DFT results

## BaInGeH (P3m1)
PET-OMAD-S (machine-learned potential) results
arithmetic mean of the Voigt and Reuss shear moduli: 27.88 GPa
Young's modulus (Voigt–Reuss–Hill average): 67.66 GPa
elastic modulus C11: 95.30 GPa
elastic modulus C12: 27.85 GPa
elastic modulus C13: 22.30 GPa
elastic modulus C33: 44.49 GPa

## CuSiSO2 (Pmc21, no. 26), P = 1 GPa
PBEsol+D3 results
remark: doubtful: the run may have ended in a false, metastable or unconverged electronic or spin state
maximum spin magnetic moment on a single atom: 0.000 μ_B